First-principles data

crystal; symmetry; method; remark; energy relative to the composition-weighted average of Nb₂C and Ti₂C in their P3̄m1 forms [meV per atom]
TiNbC; Cm; HISS; doubtful: the cell and its end members may not have kept one structure; 5.387